Simulation summary

CsRbLi2Zn2O4 (C222); rMS-RPBEl; calculated band gap: 2.47 eV